Calculated properties

With HSE06, we obtain for TaAgAl (I4mm) (keeping the TaPtAl lattice) an electronic density of states near the Fermi level (within about 0.2 eV) of 0.351 states/eV per atom and a mean carrier speed at the Fermi energy of 5.575 10⁵ m/s.

With r2SCAN, we obtain for RhPt2Cu (Pmmm) an electronic density of states near the Fermi level (within about 0.2 eV) of 1.218 states/eV per atom, a mean carrier speed at the Fermi energy of 2.736 10⁵ m/s, a G<sub>Hill</sub> of 83.17 GPa, a Hill Young's modulus E<sub>H</sub> of 224.1 GPa, a Poisson's ratio (Voigt–Reuss–Hill average) of 0.347 and a polycrystalline P-wave velocity of 4.651 km s⁻¹.

Calculations on Ir<sub>2</sub>Ru (Immm) with LDA yield an electronic density of states near the Fermi level (within about 0.2 eV) of 0.840 states/eV per atom and a mean carrier speed at the Fermi energy of 6.230 10⁵ m/s.

Calculations on Nb<sub>2</sub>BC (Amm2) (keeping the V<sub>2</sub>BC lattice) with r2SCAN yield an electronic density of states near the Fermi level (within about 0.2 eV) of 0.289 states/eV per atom and a mean carrier speed at the Fermi energy of 7.801 10⁵ m/s.

With WC, we obtain for Sc<sub>6</sub>O (P-31m) an electronic density of states near the Fermi level (within about 0.2 eV) of 1.546 states/eV per atom.

With HSEsol, we obtain for Hf2ZrC2 (R-3m) an electronic density of states near the Fermi level (within about 0.2 eV) of 0.382 states/eV per atom.

Calculations on HfWSi2C4 (P3m1) with HSE06 yield an electronic density of states near the Fermi level (within about 0.2 eV) of 0.240 states/eV per atom.

With HSE06, we obtain for TiV<sub>4</sub>W (F-43m) ((001)-plane biaxial strain: -1%) an electronic density of states near the Fermi level (within about 0.2 eV) of 1.177 states/eV per atom, an energy relative to the unstrained structure of 1.056 meV/atom and a mean in-plane normal stress in the tension-positive convention of -2.228 GPa.

With LDA, we obtain for W2Ru2CN (Pm) an electronic density of states near the Fermi level (within about 0.2 eV) of 0.480 states/eV per atom.

With optB86b-vdW, we obtain for Al4NAs3 (Amm2) (+0.5% biaxial strain in the (001) plane) (remark: doubtful: the average over energy may be far from the value at the Fermi level itself, and can even change the other way) an electronic density of states near the Fermi level (within about 0.2 eV) of 0.111 states/eV per atom.

Calculations on Zr<sub>2</sub>WN<sub>3</sub> (P-3m1) with mTASK yield an electronic density of states near the Fermi level (within about 0.2 eV) of 0.416 states/eV per atom.

Calculations on Ru<sub>3</sub>Al<sub>5</sub> (P2/m) with r²SCAN+SOC yield an electronic density of states near the Fermi level (within about 0.2 eV) of 0.453 states/eV per atom.

Calculations on Ti<sub>3</sub>Ag<sub>4</sub> (I4/mmm) with HSE06 yield an electronic density of states near the Fermi level (within about 0.2 eV) of 0.353 states/eV per atom, a spin polarization near the Fermi level of 0.78 % and a maximum site-projected spin moment of 0.859 μB.

With LDA, we obtain for Ca<sub>2</sub>PdN<sub>2</sub> (I4/mmm) an electronic density of states near the Fermi level (within about 0.2 eV) of 0.839 states/eV per atom.

Calculations on LaYGaSn (Amm2) with TM yield an electronic density of states near the Fermi level (within about 0.2 eV) of 0.811 states/eV per atom and a mean carrier speed at the Fermi energy of 2.733 10⁵ m/s.

Calculations on Ta<sub>3</sub>W<sub>4</sub>Mo (Pmm2) with r²SCAN+rVV10 yield an electronic density of states near the Fermi level (within about 0.2 eV) of 0.771 states/eV per atom.

Calculations on LaRu<sub>2</sub>Sb<sub>2</sub> (I4/mmm) with HSEsol yield an electronic density of states near the Fermi level (within about 0.2 eV) of 0.319 states/eV per atom.

With r2SCAN, we obtain for MgRh<sub>3</sub>B (Amm2) an electronic density of states near the Fermi level (within about 0.2 eV) of 0.685 states/eV per atom, a direction-averaged Drude plasma frequency of 5.319 eV and a directionally averaged resistivity–mean free path product of 8.386 10⁻¹⁶ Ω m².

Calculations on BaIrTe (P-6m2) with LDA yield an electronic density of states near the Fermi level (within about 0.2 eV) of 0.870 states/eV per atom.

With LDA, we obtain for Ni<sub>3</sub>CuN (Pm-3m) an electronic density of states near the Fermi level (within about 0.2 eV) of 0.992 states/eV per atom.

With PBEsol, we obtain for Ti2Ru (P4/mmm) an electronic density of states near the Fermi level (within about 0.2 eV) of 0.889 states/eV per atom, a direction-averaged Drude plasma frequency of 4.219 eV, an ω<sub>p</sub> (basal plane) of 4.598 eV, a Drude plasma frequency for light polarized along c of 3.334 eV, a directionally averaged resistivity–mean free path product of 9.857 10⁻¹⁶ Ω m² and a product of resistivity and electron mean free path in the ab plane of 8.571 10⁻¹⁶ Ω m².

Calculations on Ti<sub>2</sub>TaCu<sub>3</sub> (Pmmm) with LDA yield an electronic density of states near the Fermi level (within about 0.2 eV) of 0.937 states/eV per atom.

With GAM, we obtain for CaCu<sub>2</sub>Au<sub>3</sub> (P6/mmm) (keeping the CaCu<sub>2</sub>Zn<sub>3</sub> lattice) an electronic density of states near the Fermi level (within about 0.2 eV) of 0.326 states/eV per atom.

With HSE06+D3(BJ), we obtain for Sc<sub>2</sub>Ge (P-3m1) an electronic density of states near the Fermi level (within about 0.2 eV) of 0.630 states/eV per atom, a mean carrier speed at the Fermi energy of 2.394 10⁵ m/s, an elastic stiffness coefficient c<sub>11</sub> of 87.10 GPa, an elastic stiffness coefficient c<sub>12</sub> of 36.44 GPa, an elastic stiffness coefficient c<sub>13</sub> of 30.67 GPa and an elastic stiffness coefficient c<sub>33</sub> of 86.44 GPa.